Computed values

crystal  space group  case  method  remark  result
Pca2₁ Hf₀.₅Zr₀.₅O₂ with 3.12% Sr on cation sites, compensated by vacancies on 1.56% of O sites  -  fully relaxed, one Zr₁₆Hf₁₅SrO₆₃ special quasirandom structure (SQS), single-domain, x_1 along the long axis and x_3 along P, with P referenced to fluorite  r²SCAN  not checked against measurements  stiffness coefficient C11 353 GPa; stiffness coefficient C22 377 GPa; stiffness coefficient C33 376 GPa; stiffness coefficient C23 123 GPa; stiffness coefficient C13 106 GPa; stiffness coefficient C12 135 GPa
NaCl-type Al₀.₆₇Sc₀.₃₃N with In substituting 4.17% of the cations  -  cell and ions relaxed to zero stress, single Al₃₀Sc₁₆In₂N₄₈ SQS cell  r²SCAN+rVV10  -  Al effective coordination number 5.8; average bond distance of Al to its bonded neighbors 2.076 Å; Sc effective coordination number 5.9; average bond distance of Sc to its bonded neighbors 2.168 Å; In effective coordination number 5.9; average bond distance of In to its bonded neighbors 2.197 Å
Si adatom on Si-terminated A15 Mo3Si(210)  -  ideal surface with the energetically preferred termination  RPBE  the same calculation in r2SCAN missed its lab check on pure metals' adatoms; this ideal face wouldn't be stable in equilibrium  barrier height for migration along the [001] direction 1.68 eV; activation energy for migration across [001] 2.83 eV
amorphous Al₂O₃ with 7.2 OH/nm²  -  pentanenitrile adsorbed, supercell area 1.11 nm², p_gas = 10 Pa  transition-state theory on r²SCAN+rVV10  not checked against measurements; one patch of a glass that a learned potential made; the slab has a lower form  lg θeq for molecular adsorption at 250 °C, with no reactions considered -3.1
I + Cs system (two neutral atoms in free space)  -  lowest unrestricted SCF solution located  scalar-relativistic LDA  unlike r2SCAN's  number of excess majority-spin electrons at a distance of 0.6 Å 4; number of excess majority-spin electrons at a distance of 1.6 Å 0.00
amorphous SiO₂ with 4.1 OH groups/nm²  -  Zr atom (in C8H26N4Zr; bonded to 4 N, and to 2 O of the surface) of reacted Zr(NMe2)4 (turned into C8H26N4Zr (with H2 from the slab, on O)), surface concentration Γ = 0.69 nm⁻²  r²SCAN ΔSCF on r²SCAN+rVV10 geometries  not checked against measurements; one small patch, and a learned potential made the glass; the surface is metastable, as it has a lower form; other products may be lower; less sure for a transition metal in a compound  core-level Zr 3d5/2 binding-energy shift (relative to Zr bonded to 4 N in gaseous Zr(NMe2)4) 1.34 eV; initial-state part of the Zr 3d5/2 shift (relative to Zr bonded to 4 N in gaseous Zr(NMe2)4) 1.86 eV; final-state (screening) part of the Zr 3d5/2 shift (relative to Zr bonded to 4 N in gaseous Zr(NMe2)4) -0.52 eV
gaseous SiMe3(NMe2)  -  name: (dimethylamino)trimethylsilane (DMATMS)  binary-encounter-Bethe (BEB) theory on Hartree-Fock orbitals with an ωB97M-V threshold  not checked against measurements  total EI cross section (10 eV) 0.367 Å²; total EI cross section (12 eV) 0.788 Å²; total EI cross section (15 eV) 2.20 Å²; total EI cross section (20 eV) 6.63 Å²; total EI cross section (30 eV) 13.2 Å²; total EI cross section (50 eV) 18.6 Å²
gaseous Ge(OMe)⁻  -  triplet, anion of: methoxogermanium  r²SCAN-D4//ωB97X-D3(BJ)  the singlet is spin-contaminated, so the true gap is probably about twice this  ΔE(triplet → singlet) excluding zero-point energy 0.18 eV
reaction Ir(CH2CHCHCH2)(Cp)* + O* → Ir(CH2CHCHCH2)* + cyclo[CH(O)CHCHCHCH]* on Ir(211)  -  -  harmonic transition-state theory on rev-vdW-DF2  this method missed its lab check on barriers; the barrier may be far too high, as the path may not begin at the reactant's lowest pose; DFT didn't follow the whole path  log10 of the forward rate coefficient in s⁻¹ per surface site at 200 °C, for unit coverages of the reactants -25.0; log10 of the forward rate coefficient in s⁻¹ per surface site at 300 °C, for unit coverages of the reactants -18.5; log10 of the forward rate coefficient in s⁻¹ per surface site at 400 °C, for unit coverages of the reactants -13.8; log10 of the backward rate constant in site⁻¹ s⁻¹ at 300 °C and unit coverages -26.0
reaction Ti(CH3)Cl3(g) + 7/2 SiH4(g) → TiSi2(s) + 3/2 SiCl2(g) + 13/2 H2(g) + CH4(g)  -  -  optB88-vdW//rev-vdW-DF2  this method missed its lab check, putting depositions too far uphill  electronic reaction energy ΔEr 1.10 eV; reaction free energy at 200 °C with each gas at 1 bar -1.39 eV; reaction free energy at 300 °C with each gas at 1 bar -1.87 eV; reaction free energy at 400 °C with each gas at 1 bar -2.37 eV
amorphous In-Ga-Zn oxide (In:Ga:Zn = 2:2:1)  -  In atom (bonded to 6 O at 2.12 to 2.43 Å), defect-free, quenched sample 3  r²SCAN  such values missed their lab check, which had only other elements; a learned potential made the glass  C_Q(¹¹⁵In) 170 MHz; electric field gradient asymmetry parameter 0.75
orthorhombic KHg₂  Imma, no. 74  crystal structure from r²SCAN, cell edges a, b, c in order of increasing length  LAK  -  mean Fermi velocity vF 6.86 ×10⁵ m/s
bare Pt(111) surface  -  reaction [C4H9S]* + Ru(tmm)(CO)3 → [C4H9S]Ru(tmm)(CO)2* + CO (Ru(tmm)(CO)3 = tricarbonyl(trimethylenemethane)ruthenium) at a full inhibitor layer of butanethiol (bound by BuSH → C4H9S* + ½ H2; 5.4 per nm²), supercell area 1.67 nm², p_gas = 10 Pa  transition-state theory on rev-vdW-DF2//r²SCAN+rVV10  not checked against measurements; from a constrained structure, not a true saddle; the final products' energy is unknown; with estimated vibrations  log10 of the site-normalised net rate (s⁻¹) at 150 °C, parallel reactions not considered -61.0; log10 of the site-normalised net rate (s⁻¹) at 250 °C, parallel reactions not considered -49.7; log10 of the site-normalised net rate (s⁻¹) at 350 °C, parallel reactions not considered -42.0
Si(001)-2×1 surface without adsorbates  -  band of the symmetric Si-H stretch of SiH3 bonded to Sn (one mode per cell) at the reacting site after the step SiH4(g) → SiH3* + H* (at the two atoms of one dimer (bare Si and bare Sn)), slab model with a cell area of 2.4 nm²  r²SCAN+rVV10  not checked against measurements; this method's intensities are noisy on Si and Ge, and weak ones by twofold or more; the product may have lower forms  absolute IR intensity A per cell (E-field perpendicular to the surface) 8.2 km/mol
amorphous InGaZnO_x (In/Ga/Zn molar ratio 1/3/2)  -  In atom (bonded to 6 O; 3.89 Å from the defect) at an O vacancy (charge 0; the missing O was bonded to 1 Ga and 3 Zn; nearest metals Zn at 1.4 Å, Ga at 1.6 Å, Zn at 2.0 Å, Zn at 2.0 Å and Ga at 3.1 Å)  r²SCAN  such values missed their lab check, which had only other elements; a learned potential made the glass; the sign means little, as η is near 1  C_Q(¹¹⁵In) 252 MHz; electric field gradient asymmetry parameter 0.95
H-terminated Si₀.₇₅Ge₀.₂₅(001)-(2×1), pseudomorphically strained to Si (−1.0%)  -  reaction Si2H6(g) + H* → SiH3* + SiH4(g) (exchange with a surface group; the molecule's Si atom gives one of its own H atoms to the leaving group, and takes the surface's) at a surface Si atom, 2.36 nm² simulation cell  HSE06-D3(BJ)//r²SCAN+rVV10  not checked against measurements; one random arrangement of the alloy  transition-state energy relative to the adsorbed state 1.90 eV; apparent barrier referenced to separated reactants 1.36 eV; reverse activation barrier measured from the adsorbed final state 1.98 eV; overall kinetic barrier for reaction and desorption (largest cumulative climb between any state and a later one) 1.90 eV